First-principles data

| compound | functional | remark | activation energy relative to the separately adsorbed reactants [eV] |
|---|---|---|---|
| reaction Ru(C2H5)Cp(CO)2* + O* → Ru(C2H4)Cp(CO)2* + OH* on Ru(0001) | rev-vdW-DF2 | this method missed its lab check | 1.67 |
| Mo(OH)Cl₃* + H* → MoCl₃* + H₂O* on Mo(110) | optB88-vdW//rev-vdW-DF2 | the same calculation in rev-vdW-DF2 missed its lab check; only an estimate, as no saddle converged; further bonds break past the saddle | 1.88 |
| Langmuir–Hinshelwood step cyclo[C(CH)CHCHCHCH](a) + O(a) → cyclo[C(C)CHCHCHCH](a) + OH(a) over Rh(211) | r2SCAN+rVV10//rev-vdW-DF2 | the same calculation in rev-vdW-DF2 missed its lab check; the slab's lower magnetic state isn't used | 0.82 |